compound & symmetry & case & method & result \\
\hline
Ba2WO3F4 & Cc & - & r2SCAN & maximum longitudinal piezoelectric modulus e 0.82 C/m2; maximum longitudinal piezoelectric strain coefficient 8.6 pC/N; largest shear component of the piezoelectric strain tensor 15.3 pC/N; magnitude of the hydrostatic piezoelectric coefficient dh 1.5 pC/N; highest longitudinal piezoelectric coefficient g 47.8 mV m/N; largest squared electromechanical coupling coefficient for thickness vibration 2.5 % \\
Ca3Al3N5 & P-1 & for T = 300 K & r2SCAN & κL along a 6.0 W/m-K; lattice contribution to the b-axis thermal conductivity 4.8 W/m-K; lattice thermal conductivity along the c axis 5.6 W/m-K \\